Task: estimate the RPBE on rescaled rev-vdW-DF2 geometries result for subsurface interstitial F under the Co/Si-terminated CoSi(100) surface (1.3 F atoms/nm², most stable site 2.15 to 4.3 Å deep) (remark: the same calculation in rev-vdW-DF2 missed its lab check on pure metals).
Answer: E − E(F on surface) 5.92 eV

Task: estimate the rev-vdW-DF2 result for subsurface interstitial F in the ferromagnetic Co(0001) slab (the most weakly bound atom of an adsorbed layer of 10.5 F atoms/nm² (5 per cell), with the others left on the surface, most stable site 2.15 to 4.3 Å deep) (remark: this method missed its lab check on pure metals; metastable, as a structure with a displaced host atom lies lower; reference state: metastable, as a structure with another adatom moved lies lower).
Answer: E − E(F on surface) 4.20 eV